Task: estimate the DD-PBE0 on HSE06 geometries result for cobalt replacing indium (Co_{In}) in c-indium oxide (charge -1, spin 3/2, on the In site with 6 O at a mean 2.19 Å, about C2 symmetry).
Answer: integrated spin density summed over all Co sites 2.77 electrons, integrated spin density summed over all In sites 0.01 electrons and integrated spin density summed over all O sites 0.23 electrons

Q: What does DD-PBE0 on HSE06 geometries give for cobalt replacing silicon (Co_{Si}) in disilicon dinitride oxide (Cmc21, orthorhombic) (charge -1, spin 2, about C1 symmetry)?
A: The integrated spin density summed over all Co sites is 3.14 electrons, the integrated spin density summed over all N sites is 0.59 electrons, the integrated spin density summed over all O sites is 0.19 electrons and the integrated spin density summed over all Si sites is 0.08 electrons.

Task: estimate the hybrid DFT (HSE06) result for cobalt replacing titanium (Co_{Ti}) in anatase (titanium dioxide) (charge +1, spin 1, about Cs symmetry) (remark: a lower, rearranged state exists).
Answer: integrated spin density summed over all Co sites 0.95 electrons, integrated spin density summed over all O sites 1.08 electrons and integrated spin density summed over all Ti sites -0.02 electrons